We ran DFT (r2SCAN) on trigonal BrIrLa [P-3m1, #164] and found that its formation energy is -1.51 eV/atom.
We ran RPBE against the same mixture relaxed again on FeSi-type osmium monosilicide [P213, #198] (compare: mixture) and found that its energy in RPBE above the mixture of its competing phases is 13 meV per atom.
We ran hybrid DFT (HSE06) on monoclinic Al15O40SbTi8 [Pm, #6] and found that its density is 3.85 g/cm³.
When monoclinic Ga5Ge7Mo2NbTi3 [C2, #5] is calculated with OFR2, the volume is 15.4 Å³/atom.
We ran a learned potential, on slabs that it relaxed and DFT didn't on KTb3Cu8Si8 [P4/mmm] and found that its mean surface energy of the equilibrium shape, from slabs that a learned potential relaxed and DFT didn't is 1.32 J/m², its share of the equilibrium shape on its main form of face, from slabs that a learned potential relaxed and DFT didn't is 37 %, its flatness of the equilibrium shape, from slabs that a learned potential relaxed and DFT didn't is 1.58, its elongation of the equilibrium shape, from slabs that a learned potential relaxed and DFT didn't is 1 and its sphericity of the equilibrium shape, from slabs that a learned potential relaxed and DFT didn't is 0.91.
When the orthorhombic Ga2HoPd(112) surface [Cmcm, #63] is calculated with DFT (r2SCAN), the work function is 4.03 eV.
We ran hybrid DFT (HSE06) on Ba3VSe5 [I4/mcm] and found that its calculated band gap is 1.26 eV.
When trigonal Ge2MgTe2 [P-3m1, #164] is calculated with r2SCAN+rVV10, the net magnetic moment is 0.00 μB/atom.
We ran hybrid DFT (HSE06) on tetragonal Bi2O4Pb2Se [I4/mmm, #139] and found that its calculated least direct gap is 2.23 eV.
We ran DFT (r2SCAN) on a (102)-oriented surface of tetragonal thorium molybdate (ThMo2O8) [P4/mcc, #124] and found that its ionization energy is 7.88 eV.
We ran r2SCAN+rVV10 on GeSe [P63mc] and found that its net magnetic moment is 0.00 μB/atom.
We ran r2SCAN+D4 on monoclinic SSiTe [P21/c, #14] and found that its calculated band gap is 2.21 eV.
We ran r2SCAN+rVV10 on orthorhombic antimony telluride (Sb2Te3) [Pnma, #62] and found that its net magnetic moment is 0.00 μB/atom.
We ran DFT (r2SCAN) on triclinic Al9Cu3Ga2O18 [P-1, #2] and found that its volume is 9.8 Å³/atom.
When orthorhombic N3TaZn2 [Cmc21, #36] is calculated with DFT (r2SCAN), the formation energy is -0.69 eV/atom.
When monoclinic Ge2Sb4Sr3 [P21/c, #14] is calculated with DD-r2SCANH with spin-orbit coupling, the excess of the least direct gap over the band gap by DD-r2SCANH is 0.05 eV.